## Sn2Sr5Sb (space group I4/mcm, No. 140)
r²SCAN results
electric field gradient V_zz at Sn: 21.4 ×10²¹ V/m²
Sn quadrupolar asymmetry parameter η_Q: 0.27
electric field gradient V_zz at Sb: 2.18 ×10²¹ V/m²
Sb quadrupolar asymmetry parameter η_Q: 0.00
magnitude of the Sb quadrupole coupling constant: 28.7 MHz
Sb NQR frequency ν_NQR (highest line): 8.60 MHz

## AuCuPdLa (space group R3m, No. 160)
r²SCAN results
electric field gradient V_zz at Au: 20.1 ×10²¹ V/m²
Au quadrupolar asymmetry parameter η_Q: 0.00
magnitude of the Au quadrupole coupling constant: 266 MHz
Au NQR frequency ν_NQR (highest line): 133 MHz